DFT results

Formula; System; Theory; Remark; log10(k∞,max/s⁻¹) at 200 °C; log10(k∞,max/s⁻¹) at 300 °C; log10(k∞,max/s⁻¹) at 400 °C
gas-phase reaction Mg(iPr-fmd)2 → Mg(iPr-fmd) + iPr-fmd; iPr-fmd: N,N'-diisopropylformamidinato; a collision-limit estimate on r2SCAN-D4//PBE0-D3(BJ); not checked against measurements; -25.3; -17.1; -11.4